Simulation summary

RPBE on rescaled r2SCAN geometries gives an excess oxygen atom in a-TiB2 (single configuration, highest saddle point along the easiest infinite (percolating) pathway, B/Ti/Ti/Ti neighbours at 1.75/2.00/2.02/2.02 Å, no zero-point correction) (remark: not checked against measurements; for H in metallic glasses such barriers are mostly above the measured ones; a learned potential made the glass) an activation energy of permeation (per atom, from triplet O2 gas) of -0.27 eV and an activation energy of diffusion of 2.91 eV.